First-principles data

- Hf3ZrC2Sn2 in P3m1, neutral C vacancy (next to 6 Hf), 32-atom cell, from the pure elements: MACE-MPA-0 (machine-learned potential) formation energy 3.28 eV
- Sc₈P₃Te₃S in R3̄m, neutral antisite Te on the Sc sublattice (5-fold site), 30 atoms per supercell, pure elements as reference: DFT-PBEsol formation energy -0.58 eV